Simulation summary

Task: estimate the r2SCAN+U+rVV10 result for Rb3FeBr5 in Ibam.
Answer: hole effective mass along the b axis 30 m_0 and hole effective mass along the c axis 47 m_0